First-principles data

Formula, Symmetry, Case, Theory, Calculated energy band gap [eV]
Sr3CdSb2O9, P-3m1, cell parameters taken from Sr3ZnSb2O9, PBEsol, 0.95
SnMo3S2Te6, P3m1, -, LDA, 0.00